Calculated properties

When B replacing C (B_C) (next to 2 Nb, 3 Ta and 1 Ti) in Ta3Nb2TiC6 (P-1, #2) (1 out of 12) is calculated with SG4, the DOS near EF (about ±0.4 eV) is 0.338 states/eV per atom. When the neutral Cu self-interstitial (Cu_i) in La3CuAl3Si2 (P31m, #157) (27 atoms per supercell) is calculated with vdW-DF-cx, the DOS near EF (about ±0.4 eV) is 0.420 states/eV per atom. When Sb replacing Nb (Sb_Nb) in rock-salt niobium monocarbide (1 out of 16) is calculated with r2SCAN meta-GGA, the DOS near EF (about ±0.4 eV) is 0.339 states/eV per atom. We ran DFT-LDA on Sc substituting for Ta in rock-salt TaC (Fm-3m) (1 in 27) and found that its DOS near EF (about ±0.4 eV) is 0.297 states/eV per atom.